Calculated properties

* amorphous SiO2 with 4.1 OH per nm², surface O atom (bonded to Si, and to N of the adsorbate; 0.4 Å below the adsorbate-free surface's top heavy atom) beside reacted NH (turned into NH2 (with H from the slab, on O)), coverage 0.69 per nm²: r2SCAN+rVV10 (remark: one small patch, and a learned potential made the glass; the surface is metastable, as it has a lower form; other products may be lower) O-Si bond distance 1.64 Å, oxygen–nitrogen bond distance to the adsorbate 1.46 Å